Task: estimate the TASK result for interstitial O near the Al<sub>2</sub>O<sub>3</sub>–In<sub>0.5</sub>Ga<sub>0.5</sub>As(001) interface (As-terminated In<sub>0.5</sub>Ga<sub>0.5</sub>As) (0.2 Å into the In0.5Ga0.5As from interface 1, the upper As-terminated (001) face of In0.5Ga0.5As against Al2O3, bonded to 1 Al + 1 As at charge +2, bonded to 1 Al + 1 As at charge 0) (remark: one site in one model; shallow levels aren't counted; includes a wider rearrangement of the stack).
Answer: stable charge state for E<sub>F</sub> from E<sub>V</sub> to E<sub>C</sub> in In<sub>0.5</sub>Ga<sub>0.5</sub>As 0.00 e